DFT results

Task: estimate the rev-vdW-DF2 result for Ru(cymene)(chd) adsorbed on Ru(10-15) (chd: 1,3-cyclohexadiene, cymene: p-cymene) (remark: this method missed its lab check).
Answer: adsorbate binding energy (negative = attractive) -5.67 eV and formation energy with Ru(s), CH4(g) and H2(g) as reference states 10.21 eV

Q: What does r²SCAN+rVV10 give for SiCl4/Cu(100), clean surface (molecular adsorption, coverage 0.99 nm⁻²) (remark: this method missed its lab check; at best metastable, as a reacted form is lower in r2SCAN+rVV10)?
A: The electronic adsorption energy ΔE_ads, exothermic negative is -0.56 eV.